DFT results

Crystal, Case, Theory, Remark, Result
reaction RuCp2* + O* → Ru(cyclo[CCHCHCHCH])(Cp)* + OH* on Ru(10-15), -, rev-vdW-DF2, this method puts whole depositions too far uphill, reaction energy (each species adsorbed separately) -0.78 eV
the reaction SiIOH* → OH* + SiI* on Si-terminated tetragonal MoSi2(112), -, r2SCAN+rVV10//rev-vdW-DF2, not checked against measurements; the surface itself rearranges, reaction energy (each species adsorbed separately) -0.28 eV
CH3C* → CH2C* + H* on Al/Sc-terminated Al3Sc(111), -, RPBE//rev-vdW-DF2, not checked against measurements, reaction energy (each species adsorbed separately) -0.05 eV
"TiN (100), bare", "reaction ZnEt2 → C4H9Zn* + H* (by C-H scission, on the surface's metal atoms; ZnEt2 = diethylzinc), 1.16 nm² periodic slab model", RPBE//r2SCAN+rVV10, not checked against measurements, reaction energy (from the separated reactants to the adsorbed products) 1.51 eV
methyl-functionalized amorphous SiO2 (model of SiOCH) with 2.8 Si-CH3/nm² and 1.4 OH/nm², "reaction O-H* + HfCp(NMe2)3 → O-Hf(NMe2)3* + CpH (HfCp(NMe2)3 = (cyclopentadienyl)tris(dimethylamido)hafnium), 1.45 nm² periodic slab model", HSE06-D3(BJ)//r2SCAN+rVV10, not checked against measurements; one patch of a glass that a learned potential made; the gaseous product is hardly bound there; the slab may have a lower form, reaction energy (from the separated reactants to the adsorbed products) -0.56 eV
the reaction SiH3CH2CHCH2* → SiH2CH2CHCH2* + H* on Si-terminated IrSi(011) (axes b < a < c), -, optB88-vdW//rev-vdW-DF2, not checked against measurements; a pose with a barely broken bond is lower, reaction energy (each species adsorbed separately) -1.27 eV
CH2C* → CHC* + H* on Hf/N-terminated HfN(100), -, r2SCAN+rVV10//rev-vdW-DF2, not checked against measurements; the program warned about an electronic state, reaction energy (each species adsorbed separately) -0.43 eV
amorphous Ta2O5 surface bearing 4.7 OH groups per nm², "reaction O-[C5H13O2Si]* + Hf(NMe2)4 → O-Hf(NMe2)3* + [C5H13O2Si]NMe2 (Hf(NMe2)4 = tetrakis(dimethylamido)hafnium) at a full inhibitor layer of trimethoxy(propyl)silane (bound by Si(nPr)(OMe)3 + H* → SiC5H13O2* + CH4O; 1.6 per nm²), 1.27 nm² periodic slab model", r2SCAN+rVV10, not checked against measurements; one patch of a glass that a learned potential made; other bonds change too; the slab has a lower form, reaction energy (from the separated reactants to the adsorbed products) -0.73 eV
O–Si bond scission in adsorbed SiO on Mo(110) with an O precoverage of 10.7 × 10^14 cm⁻², periodic surface cell of 1.12 square nanometres, rev-vdW-DF2, not checked against measurements; the layer has a lower arrangement that the search missed, reaction energy (each species adsorbed separately) -0.34 eV
the reaction Ta((CH3)3CN)(N(CH3)2)3* → Ta((CH3)3CN)(N(CH3)2)2* + N(CH3)2* on Si-terminated TaSi2(10-12), -, optB88-vdW//rev-vdW-DF2, this method puts whole depositions too far uphill, reaction energy (each species adsorbed separately) -1.40 eV
amorphous Si3N4 with surface densities of 4.3 NH2 and 4.3 NH per nm², "reaction [C5H7O2]* + TiCl4 → Cl* + [C5H7O2]TiCl3 at a full inhibitor layer of acetylacetone (enol) (bound by Hacac + NH2* → C5H7O2* + NH3; 3.4 per nm²), 1.16 nm² periodic slab model", r2SCAN+rVV10, not checked against measurements; its edge-sharing tetrahedra may be unusually reactive; one patch of a glass that a learned potential made; the slab has a lower form, reaction energy (from the separated reactants to the adsorbed products) -1.24 eV; reaction energy (from the separated reactants to the separated products) -0.28 eV
splitting of adsorbed TiBr4 into adsorbed TiBr3 and one bromine adatom on the silicon-terminated (210) face of TiSi (axis lengths b < c < a), -, optB88-vdW//rev-vdW-DF2, this method puts whole depositions too far uphill, reaction energy (each species adsorbed separately) -0.29 eV
the reaction CH3CH2CH2* → CH3CHCH2* + H* on Rh(111), -, rev-vdW-DF2, not checked against measurements, reaction energy (each species adsorbed separately) -0.46 eV
acetylacetonate transfer from adsorbed Al(CH3CH(CH2)CH3)(acac) to the Al/Rh-terminated RhAl(110) surface leaving adsorbed Al(CH3CH(CH2)CH3), acac: acetylacetonate, optB88-vdW//rev-vdW-DF2, this method puts whole depositions too far uphill, reaction energy (each species adsorbed separately) 0.97 eV
amorphous Al2O3 surface bearing 7.2 OH groups per nm², "reaction MoCl5 → MoCl4* + Cl* at a full inhibitor layer of butylsilane (bound by SiH3(nBu) + H* → SiC4H11* + H2; 2.7 per nm²), 1.11 nm² periodic slab model", rev-vdW-DF2//r2SCAN+rVV10, not checked against measurements; one patch of a glass that a learned potential made; the slab has a lower form, reaction energy (from the separated reactants to the adsorbed products) -0.61 eV
"hydroxylated monoclinic ZrO2(-111), with 4.5 bridging OH per nm²", "reaction HfCp(OMe)3 → Hf(C5H5)(OMe)2* + OMe* (with one of the surface's OH pulled off it and onto the Hf; HfCp(OMe)3 = (cyclopentadienyl)trimethoxohafnium), 1.33 nm² cell", optB88-vdW//r2SCAN+rVV10, not checked against measurements; the product is barely a minimum, reaction energy (from the separated reactants to the adsorbed products) -2.20 eV
the reaction Ru(C6H6)* → Ru(cyclo[CCHCHCHCHCH])* + H* on Ru/Si-terminated CsCl-type RuSi(110), -, optB88-vdW//rev-vdW-DF2, this method puts whole depositions too far uphill, reaction energy (each species adsorbed separately) 1.44 eV
the reaction Ir(acac)* + O* → Ir(CH3C(O)CC(CH3)O)* + OH* on Ir(211), acac: acetylacetonate, optB88-vdW//rev-vdW-DF2, this method puts whole depositions too far uphill, reaction energy (each species adsorbed separately) 0.05 eV
bare tungsten(110), "reaction NMe3 → C3H8N* + H* (by C-H scission; NMe3 = trimethylamine), 1.13 nm² periodic slab model", r2SCAN+rVV10, not checked against measurements, "reaction energy (from the separated reactants to the adsorbed products, with the surface annealed) -2.44 eV"
CNC(CH3)NC* → CNC(CH2)NC* + H* on Co/Si-terminated CoSi(100), -, RPBE//rev-vdW-DF2, not checked against measurements, reaction energy (each species adsorbed separately) 0.27 eV
reaction Cu(hfac)* + H* → Cu* + Hhfac* on Al-terminated θ-CuAl2(001), "Hhfac: hexafluoroacetylacetone (enol), hfac: hexafluoroacetylacetonate", optB88-vdW//rev-vdW-DF2, this method puts whole depositions too far uphill; the surface itself rearranges, reaction energy (each species adsorbed separately) 0.36 eV
SiH2CH3* → SiHCH3* + H* on the Si-terminated tetragonal WSi2(112) surface, -, RPBE//rev-vdW-DF2, not checked against measurements, reaction energy (each species adsorbed separately) -0.21 eV
Si0.5Ge0.5(100)-(2×1):H (1 H per dimer atom), "reaction AsH3 → AsH2* + H* (opening one of the surface's Si-Ge bonds), 1.22 nm² periodic slab model", optB88-vdW//r2SCAN+rVV10, not checked against measurements; one random arrangement of the alloy, reaction energy (from the separated reactants to the adsorbed products) -0.53 eV
surface reaction CH3CCN(CH3)CH3_ads → N(CH3)2_ads + CH3CC_ads at the Al/Ni-terminated (110) surface of NiAl, -, r2SCAN+rVV10//rev-vdW-DF2, not checked against measurements, reaction energy (each species adsorbed separately) 0.06 eV
the reaction TiF4* + H* → TiF3* + HF* on Al-terminated γ-TiAl(110), -, r2SCAN+rVV10//rev-vdW-DF2, this method puts whole depositions too far uphill; the energy of spin polarization is rev-vdW-DF2's; the slab's lower magnetic state isn't used, reaction energy (each species adsorbed separately) 2.87 eV
reaction HiPr-amd* → iPr-amd* + H* on Co(0001), "HiPr-amd: N,N'-diisopropylacetamidine, iPr-amd: N,N'-diisopropylacetamidinate", rev-vdW-DF2, not checked against measurements, reaction energy (each species adsorbed separately) -0.37 eV
the reaction ZnCl* + H* → Zn* + HCl* on Ni(111), -, RPBE//rev-vdW-DF2, this method puts whole depositions too far uphill, reaction energy (each species adsorbed separately) 1.67 eV
splitting of chemisorbed MoBr2 into adsorbed MoBr and a bromine adatom on Si-terminated Mo3Si(110), -, r2SCAN+rVV10//rev-vdW-DF2, this method puts whole depositions too far uphill, reaction energy (each species adsorbed separately) 0.32 eV
"decomposition SiCl2CH3* → SiClCH3* + Cl* over Si-terminated PtSi(011), indexed with b < a < c", -, optB88-vdW//rev-vdW-DF2, not checked against measurements, reaction energy (each species adsorbed separately) -0.17 eV
AlN(0001) with 0.75 ML OH and 0.25 ML H2O on the top-layer Al sites, "etch step *Al + *OH + HF(g) + NH3(g) → *Al-F + H2O(g) + NH3(g) (HF turning OH into H2O, with NH3 as the proton's relay), lateral cell size: 1.00 nm²", RPBE//r2SCAN+rVV10, "not checked against measurements; the polar slab has an unscreened field; the surface is metastable, as it has a lower form", "reaction energy (from the separated reactants to the separated products, at the best site found) -0.63 eV"
(111) surface of silicon with one H atop every top-layer Si atom, "etch step (*Si)3SiBr + Br(g) → (*Si)2SiBr2 + *Si• (Br• breaking the Si-Si back bond), in-plane supercell area: 1.15 nm2", r2SCAN+rVV10, not checked against measurements; its electronic state is in doubt; without the halogen atom's spin-orbit coupling, reaction energy (from the separated reactants to the product) -0.46 eV
reaction RhH(PF3)3(a) → Rh(PF3)3(a) + H(a) on RhSi(011) in the MnP structure with Si termination (axes b < a < c), -, rev-vdW-DF2, this method puts whole depositions too far uphill, reaction energy (each species adsorbed separately) -0.32 eV